{"compound": "adsorbate-free β-Si3N4(0001)", "system": "F atom (bonded to Si of the surface; F-surface Si 1.61 Å) of reacted MoF6 (split into F3Mo (on N) and 3 × F (on Si)), areal coverage of 0.67 per square nanometer", "method": "PBEsol ΔSCF on r2SCAN+rVV10 geometries", "remark": "not checked against measurements; the surface is metastable, as it has a lower form; other products may be lower", "core-level F 1s binding-energy shift (relative to F bonded to Mo in gaseous MoF6) [eV]": -1.13}